compound & theory & result \\
\hline
oP₁₀-CrB₄(100)/rhombohedral YOF(0001) interface & r2SCAN+rVV10 & minimum atom–atom distance between film and substrate 2.00 Å; interfacial dipole 0.94 eV \\
hcp Er(0001)/monoclinic Cu₂SiS₃(010) interface & r2SCAN+rVV10 & minimum atom–atom distance between film and substrate 2.57 Å; interfacial dipole -1.27 eV \\
orthorhombic Co₂Si(101)/β-YSF(0001) interface & r2SCAN+rVV10 & minimum atom–atom distance between film and substrate 1.72 Å; interfacial dipole -0.50 eV \\
Cmcm LaRh(010) on Cmcm AgCuS(010) & r2SCAN+rVV10 & minimum atom–atom distance between film and substrate 2.39 Å; interfacial dipole -2.26 eV \\
tetragonal NbPd₃(112)/orthorhombic GeS(100) interface & r2SCAN+rVV10 & minimum atom–atom distance between film and substrate 2.41 Å; interfacial dipole 0.85 eV \\
hexagonal Pd₂Ge(10-10)/trigonal SrMg₂N₂(10-11) interface & r2SCAN+rVV10 & minimum atom–atom distance between film and substrate 1.93 Å; interfacial dipole 2.40 eV \\
cubic Co₂MnSi(211)/monoclinic Y₂SiO₅(11-1) interface & r2SCAN+rVV10 & minimum atom–atom distance between film and substrate 1.97 Å; interfacial dipole 1.46 eV \\
CaCu5-type ThIr₅(0001)/cubic SrN₂O₆(111) interface & r2SCAN+rVV10 & minimum atom–atom distance between film and substrate 2.07 Å; interfacial dipole -0.16 eV \\
δ-NbN(100)/tetragonal Zn₃P₂(001) interface & r2SCAN+rVV10 & minimum atom–atom distance between film and substrate 2.16 Å; interfacial dipole -1.17 eV \\
Fddd TiGe2(010) on P63/mmc MoS2(0001) & r2SCAN+rVV10 & minimum atom–atom distance between film and substrate 2.88 Å; interfacial dipole -0.04 eV \\
cubic HfN(100)/orthorhombic Si₂CN₄(100) interface & r2SCAN+rVV10 & minimum atom–atom distance between film and substrate 1.81 Å; interfacial dipole -2.34 eV \\
tetragonal Mn₃Ga(001)/cubic AlP(100) interface & r2SCAN+rVV10 & minimum atom–atom distance between film and substrate 2.26 Å; interfacial dipole -1.78 eV \\
B2 TiTc(100)/defect chalcopyrite ZnAl₂Te₄(100) interface & r2SCAN+rVV10 & minimum atom–atom distance between film and substrate 2.56 Å; interfacial dipole -0.57 eV \\
orthorhombic Pt₂Ge₃(001)/rhombohedral LaCuO₂(01-12) interface & r2SCAN+rVV10 & minimum atom–atom distance between film and substrate 1.89 Å; interfacial dipole 1.60 eV \\
hexagonal PtSb(10-10)/hexagonal WS₂(0001) interface & r2SCAN+rVV10 & minimum atom–atom distance between film and substrate 3.33 Å; interfacial dipole -0.04 eV \\
orthorhombic SrSn(010)/tetragonal Pd₄Se(100) interface & r2SCAN+rVV10 & minimum atom–atom distance between film and substrate 2.54 Å; ΔΦ (film relative to the substrate) -2.70 eV \\
bcc Li(110)/hexagonal AlN(10-10) interface & r2SCAN+rVV10 & minimum atom–atom distance between film and substrate 1.91 Å; interfacial dipole -0.58 eV \\
orthorhombic BaAg₂(112)/TiO₂(100) [P4₂/mnm] interface & r2SCAN+rVV10 & minimum atom–atom distance between film and substrate 2.29 Å; interfacial dipole -2.86 eV \\
hexagonal AlB₂(10-12)/cubic GaSb(110) interface & r2SCAN+rVV10 & minimum atom–atom distance between film and substrate 2.25 Å; interfacial dipole 0.85 eV \\
cubic Si(111)/trigonal BiPO₄(0001) interface & r2SCAN+rVV10 & minimum atom–atom distance between film and substrate 1.70 Å \\
AlB2-type YSi₂(11-20)/tetragonal LuVO₄(100) interface & r2SCAN+rVV10 & minimum atom–atom distance between film and substrate 1.75 Å; interfacial dipole -0.87 eV \\
monoclinic CoGe(100)/sillenite Bi₁₂GeO₂₀(110) interface & r2SCAN+rVV10 & minimum atom–atom distance between film and substrate 1.87 Å; interfacial dipole 0.77 eV \\
tetragonal FePt(001)/cubic KMgF₃(100) interface & r2SCAN+rVV10 & minimum atom–atom distance between film and substrate 2.35 Å; interfacial dipole 1.91 eV \\
tetragonal Zr₃Te(101)/cubic Li₂Se(110) interface & r2SCAN+rVV10 & minimum atom–atom distance between film and substrate 2.62 Å; interfacial dipole 0.38 eV \\
orthorhombic Nb₃B₄(001)/antifluorite Li₂O(111) interface & r2SCAN+rVV10 & minimum atom–atom distance between film and substrate 2.36 Å; interfacial dipole 3.33 eV \\
hexagonal Pm(0001)/orthorhombic Ca₃GeO(121) interface & r2SCAN+rVV10 & minimum atom–atom distance between film and substrate 2.48 Å; interfacial dipole 1.67 eV \\
CsCl-type HoHg(100)/orthorhombic Si₂CN₄(100) interface & r2SCAN+rVV10 & minimum atom–atom distance between film and substrate 2.29 Å; interfacial dipole -0.67 eV \\
P42/mnm V8N(100) on I4/mmm Ba2ZrO4(001) & r2SCAN+rVV10 & minimum atom–atom distance between film and substrate 1.87 Å; interfacial dipole 4.40 eV \\
MoSi2-type TaNi₂(110)/orthorhombic HfGeTe₄(010) interface & r2SCAN+rVV10 & minimum atom–atom distance between film and substrate 2.48 Å; interfacial dipole 0.53 eV \\
Fd-3m ZnAl2S4(100) on P3121 GeO2(10-11) & r2SCAN+rVV10 & minimum atom–atom distance between film and substrate 1.71 Å \\
P63/mmc Ti2AlN(0001) on Fd-3m CoAl2O4(111) & r2SCAN+rVV10 & minimum atom–atom distance between film and substrate 1.91 Å; interfacial dipole 0.42 eV \\
L12 CuAu₃(110)/cubic YNiBi(110) interface & r2SCAN+rVV10 & minimum atom–atom distance between film and substrate 2.50 Å; interfacial dipole 1.46 eV \\